First-principles data

Task: estimate the scalar-relativistic PBE0 result for an isolated neutral As–Ba atom pair (lowest electronic state found, relative to the separate atoms) (remark: not checked against measurements).
Answer: pair potential V(r) at r = 1.3 Å 68.49 eV, pair potential V(r) at r = 1.4 Å 46.34 eV, pair potential V(r) at r = 1.5 Å 31.08 eV, pair potential V(r) at r = 1.6 Å 20.62 eV, pair potential V(r) at r = 1.8 Å 8.489 eV and pair potential V(r) at r = 2 Å 2.558 eV

Task: estimate the scalar-relativistic ωB97M-V result for an isolated neutral Ar–Sb atom pair (lowest electronic state found, relative to the separate atoms) (remark: not checked against measurements).
Answer: pair potential V(r) at r = 3.25 Å 0.144 eV, pair potential V(r) at r = 3.5 Å 0.053 eV and pair potential V(r) at r = 3.75 Å 0.013 eV

Task: estimate the scalar-relativistic MP2 result for an isolated neutral Cl–Ti atom pair (lowest electronic state found, relative to the separate atoms) (remark: not checked against measurements; less sure, as one determinant describes the pair poorly).
Answer: pair potential V(r) at r = 1.6 Å 2.184 eV

Task: estimate the scalar-relativistic ωB97M-V result for an isolated neutral Rh–Hg atom pair (lowest electronic state found, relative to the separate atoms) (remark: not checked against measurements).
Answer: pair potential V(r) at r = 0.4 Å 8072.3 eV, pair potential V(r) at r = 0.45 Å 5619.3 eV, pair potential V(r) at r = 0.5 Å 4025.2 eV, pair potential V(r) at r = 0.6 Å 2218.1 eV, pair potential V(r) at r = 0.7 Å 1280.3 eV and pair potential V(r) at r = 0.8 Å 751.7 eV

Q: What does scalar-relativistic LDA give for an isolated neutral Al–Hg atom pair (lowest electronic state found, relative to the separate atoms) (remark: not checked against measurements)?
A: The pair potential V(r) at r = 2 Å is 1.013 eV, the pair potential V(r) at r = 2.2 Å is -0.153 eV, the pair potential V(r) at r = 2.4 Å is -0.591 eV and the pair potential V(r) at r = 2.6 Å is -0.692 eV.

Task: estimate the scalar-relativistic r²SCAN result for an isolated pair of neutral Ne and Kr atoms (lowest electronic state found, relative to the separate atoms) (remark: this method missed its lab check on noble gases' repulsion below 80 eV).
Answer: pair potential V(r) at r = 0.15 Å 11869.6 eV, pair potential V(r) at r = 0.2 Å 6944.6 eV, pair potential V(r) at r = 0.25 Å 4402.9 eV, pair potential V(r) at r = 0.3 Å 2894.4 eV, pair potential V(r) at r = 0.35 Å 1971.2 eV and pair potential V(r) at r = 0.4 Å 1388.4 eV

Task: estimate the scalar-relativistic r²SCAN result for an isolated neutral Ag–Au atom pair (lowest electronic state found, relative to the separate atoms) (remark: not checked against measurements).
Answer: pair potential V(r) at r = 0.9 Å 464.8 eV, pair potential V(r) at r = 1 Å 294.6 eV, pair potential V(r) at r = 1.1 Å 189.9 eV, pair potential V(r) at r = 1.2 Å 123.6 eV, pair potential V(r) at r = 1.3 Å 79.98 eV and pair potential V(r) at r = 1.4 Å 51.54 eV

Q: What does scalar-relativistic LDA give for an isolated pair of neutral O and K atoms (lowest electronic state found, relative to the separate atoms) (remark: not checked against measurements)?
A: The pair potential V(r) at r = 0.1 Å is 11192.6 eV, the pair potential V(r) at r = 0.125 Å is 7855.5 eV, the pair potential V(r) at r = 0.15 Å is 5793.6 eV, the pair potential V(r) at r = 0.2 Å is 3419.4 eV, the pair potential V(r) at r = 0.25 Å is 2150.3 eV and the pair potential V(r) at r = 0.3 Å is 1424.2 eV.

Q: What does scalar-relativistic Hartree-Fock give for a neutral Co atom interacting with a second neutral Co atom in vacuum (lowest electronic state found, relative to the separate atoms) (remark: not checked against measurements)?
A: The pair potential V(r) at r = 2 Å is 3.058 eV.

Q: What does scalar-relativistic Hartree-Fock give for an isolated pair of neutral Na and Te atoms (lowest electronic state found, relative to the separate atoms) (remark: not checked against measurements)?
A: The pair potential V(r) at r = 0.7 Å is 401.4 eV, the pair potential V(r) at r = 0.8 Å is 256.0 eV, the pair potential V(r) at r = 0.9 Å is 159.9 eV, the pair potential V(r) at r = 1 Å is 100.8 eV, the pair potential V(r) at r = 1.1 Å is 65.10 eV and the pair potential V(r) at r = 1.2 Å is 43.34 eV.

Q: What does scalar-relativistic PBE0 give for an isolated pair of neutral Ga and Kr atoms (lowest electronic state found, relative to the separate atoms) (remark: not checked against measurements)?
A: The pair potential V(r) at r = 3.25 Å is 0.009 eV.

Q: What does scalar-relativistic LDA give for an isolated neutral N–Kr atom pair (lowest electronic state found, relative to the separate atoms) (remark: not checked against measurements)?
A: The pair potential V(r) at r = 0.9 Å is 72.17 eV, the pair potential V(r) at r = 1 Å is 43.11 eV, the pair potential V(r) at r = 1.1 Å is 25.77 eV, the pair potential V(r) at r = 1.2 Å is 15.51 eV, the pair potential V(r) at r = 1.3 Å is 9.479 eV and the pair potential V(r) at r = 1.4 Å is 5.946 eV.

Q: What does scalar-relativistic ωB97M-V give for an isolated neutral Al–Tl atom pair (lowest electronic state found, relative to the separate atoms) (remark: not checked against measurements)?
A: The pair potential V(r) at r = 0.6 Å is 870.3 eV, the pair potential V(r) at r = 0.7 Å is 523.0 eV, the pair potential V(r) at r = 0.8 Å is 330.0 eV and the pair potential V(r) at r = 0.9 Å is 210.2 eV.

Task: estimate the scalar-relativistic LDA result for an isolated neutral Na–Ge atom pair (lowest electronic state found, relative to the separate atoms) (remark: not checked against measurements).
Answer: pair potential V(r) at r = 0.15 Å 11659.4 eV, pair potential V(r) at r = 0.2 Å 6727.4 eV, pair potential V(r) at r = 0.25 Å 4284.4 eV, pair potential V(r) at r = 0.3 Å 2806.0 eV, pair potential V(r) at r = 0.35 Å 1900.0 eV and pair potential V(r) at r = 0.4 Å 1327.1 eV

Q: What does scalar-relativistic ωB97M-V give for an isolated neutral Ne–Na atom pair (lowest electronic state found, relative to the separate atoms) (remark: not checked against measurements)?
A: The pair potential V(r) at r = 1.4 Å is 5.094 eV, the pair potential V(r) at r = 1.5 Å is 3.200 eV, the pair potential V(r) at r = 1.6 Å is 2.039 eV, the pair potential V(r) at r = 1.8 Å is 0.884 eV, the pair potential V(r) at r = 2 Å is 0.438 eV and the pair potential V(r) at r = 2.2 Å is 0.254 eV.

Q: What does scalar-relativistic LDA give for an isolated neutral Ti–Te atom pair (lowest electronic state found, relative to the separate atoms) (remark: not checked against measurements)?
A: The pair potential V(r) at r = 0.6 Å is 1051.6 eV, the pair potential V(r) at r = 0.7 Å is 613.5 eV, the pair potential V(r) at r = 0.8 Å is 383.4 eV, the pair potential V(r) at r = 0.9 Å is 252.0 eV, the pair potential V(r) at r = 1 Å is 168.6 eV and the pair potential V(r) at r = 1.1 Å is 112.6 eV.